Calculated properties

| Crystal | Case | Theory | Remark | Result |
|---|---|---|---|---|
| amorphous InGaZnO4 | O atom (bonded to 1 In and 2 Ga; 2.98 Å from the defect) at an O vacancy (charge +2; the missing O was bonded to 1 In, 1 Ga and 2 Zn; nearest metals Zn at 2.2 Å, Zn at 2.4 Å, In at 2.4 Å, Ga at 3.0 Å and In at 3.6 Å) | HSE06 on r2SCAN geometries | such values missed their lab check; a learned potential made the glass; includes a lasting rearrangement of the glass | C_Q (e²qQ/h) of ¹⁷O 4.98 MHz |
| alpha-cristobalite SiO2 (101) surface carrying 4.9 × 10¹⁴ single silanols/cm² | band of the symmetric C-H stretch of CH3 bonded to C (3 modes per cell) at the reacting site after the step O-H* + Hf(NEtMe)4 → O-Hf(NEtMe)3* + HNEtMe, 1.6 nm² supercell | r2SCAN+rVV10 | such values missed their lab check in r2SCAN+rVV10; the product may have lower forms | ν̃_harm of the band's lowest-wavenumber component 3009 cm⁻¹; harmonic frequency ω of the band's highest-frequency mode 3015 cm⁻¹ |
| freestanding (-101)-oriented monoclinic HfO2 (P21/c) thin film with a thickness of 8 cation layers | bare 1×2 slab | r2SCAN+rVV10 | not checked against measurements; the k-mesh can miss a band edge | χ (bulk CBM, two-surface average) 2.48 eV |
| O vacancy near an interface of the HfO2/SiO2/Si(001) stack | 2.2 Å into the amorphous SiO2 from interface 1, the upper (001) face of Si against SiO2, at a site bonded to 2 Si, Fermi level at the VBM of Si, against O2 molecules | HISS | one site in one model; not checked against measurements | formation energy of the 0 charge state 5.90 eV |
| 1,3-dimethylimidazol-2-ylidene adsorbed on bare Ru(0001) | intact molecule, surface coverage 0.99 nm^-2 | vdW-DF2 | - | d_min(C_ads-Ru_surf) 2.18 Å |